| crystal | case | functional | remark | Gibbs energy of activation at 25 °C taken as the largest increase from the reactants or any preceding minimum [kJ/mol] | decadic logarithm of the Eyring–Polanyi rate per bond in s⁻¹ at 25 °C with etchant at 1 mol dm⁻³ |
|---|---|---|---|---|---|
| Si-Si bond scission by OH⁻(aq) across the SiH-Si dimer of the H-passivated Si9 cage cut from Si(100) to model silicon | 3 additional explicit water molecules, 1 M etchant, associative mechanism | PBE0-D3(BJ)/SMD//B3LYP-D4 | this method missed its lab check | 52.9 | 3.5 |